When Y5Si (C2/m, no. 12) is calculated with GGA-PBEsol, the mean distance between the silicon site and the 6 closest atoms is 2.815 angstrom.
When Cd2SiO4 (C2/m, no. 12) is calculated with r²SCAN, the mean distance between the silicon site and the 6 closest atoms is 1.846 angstrom.
We ran r²SCAN on Sn3SiO8 (C2/m, no. 12) and found that its mean distance between the silicon site and the 6 closest atoms is 1.828 angstrom.